At the PBEsol (partly with r2SCAN force constants) + T-matrix and Boltzmann transport level, a C substitutional on Hf in monoclinic HfO2 in P2_1/c (charge -4, C relaxed off the site, like an interstitial beside a vacancy, no free-carrier scattering, 1e20 defects/cm³, averaged over directions) (remark: the same calculation in r2SCAN missed its lab check on dopants that give free carriers; the defect's scattering is probably a little low; the host's anharmonic force constants fit less well than usual) shows a κL (300 K, defect IFC perturbation only) of 7.83 W m-1 K-1.
According to r2SCAN + T-matrix and Boltzmann transport, an Al substitutional on Zr in baddeleyite (ZrO2) (charge -1, no free-carrier scattering, 1e20 defects/cm³, averaged over directions) (remark: this method missed its lab check on dopants that give free carriers; the defect's scattering is probably a little low; the host's anharmonic force constants fit less well than usual) has a κL (300 K, defect IFC perturbation only) of 9.01 W m-1 K-1.
According to r2SCAN + T-matrix and Boltzmann transport, a B interstitial defect in diamond-cubic Ge (charge +1, no free-carrier scattering) (remark: this method missed its lab check on dopants that give free carriers) has a κph (T = 300 K, n_def = 1 × 10¹⁷ cm⁻³) of 60.3 W m-1 K-1, a lattice thermal conductivity κL (300 K, 1e18 defects/cm³) of 59.9 W m-1 K-1, a κph (T = 300 K, n_def = 1 × 10¹⁹ cm⁻³) of 56.0 W m-1 K-1, a lattice thermal conductivity at 300 K for a defect concentration of 1 × 10²⁰ cm⁻³ of 41.4 W m-1 K-1 and a phonon heat conductivity for 1 × 10²¹ defects per cubic centimeter at 300 K of 25.1 W m-1 K-1.
At the PBEsol (partly with r2SCAN force constants) + T-matrix and Boltzmann transport level, a Mg substitutional on Al in B3 AlAs (charge -1, no free-carrier scattering, 1e20 defects/cm³) (remark: the same calculation in r2SCAN missed its lab check on dopants that give free carriers) shows a κL (300 K, defect mass perturbation only) of 70.3 W m-1 K-1.
According to HSE06 (partly with r2SCAN force constants) + T-matrix and Boltzmann transport, a Ni substitutional on Mg in periclase (MgO) (neutral, 2 unpaired electrons, 1e20 defects/cm³) (remark: the same calculation in r2SCAN missed its lab check; leaves out scattering by the defect's spin or reorientation) has a lattice contribution to thermal conductivity at 300 K including boundary scattering with Lb = 20 nm of 18.3 W m-1 K-1, a lattice contribution to thermal conductivity at 300 K including boundary scattering with Lb = 100 nm of 28.9 W m-1 K-1 and a lattice contribution to thermal conductivity at 300 K including boundary scattering with Lb = 1000 nm of 38.5 W m-1 K-1.
At the HSE06 (partly with r2SCAN force constants) + T-matrix and Boltzmann transport level, Ca on Ga's site in wurtzite GaN in P63mc (charge -1, no free-carrier scattering, 1e20 defects/cm³, averaged over directions) (remark: the same calculation in r2SCAN missed its lab check on dopants that give free carriers) shows a κL (300 K, defect mass perturbation only) of 194 W m-1 K-1.
According to HSE06 (partly with r2SCAN force constants) + T-matrix and Boltzmann transport, Zr on Zn's site in ZnInGaO4 in R3m (ordered model, charge +2, no free-carrier scattering, 1e20 defects/cm³) (remark: the same calculation in r2SCAN missed its lab check on dopants that give free carriers; the defect's scattering is probably a little low; the real, disordered material conducts heat much less well) has an in-plane (⊥ c) lattice thermal conductivity at 300 K of 24.6 W m-1 K-1 and a phonon thermal conductivity parallel to the c-axis at T = 300 K of 17.8 W m-1 K-1.
At the r2SCAN + T-matrix and Boltzmann transport level, Nb on Si's site in 4H-SiC in P63mc (4H polytype, quasi-cubic (k) Si site, charge +1, no free-carrier scattering, 1e20 defects/cm³) (remark: this method missed its lab check on dopants that give free carriers; the defect's scattering is probably a little low) shows an in-plane (⊥ c) lattice thermal conductivity at 300 K of 180 W m-1 K-1 and a phonon thermal conductivity parallel to the c-axis at T = 300 K of 154 W m-1 K-1.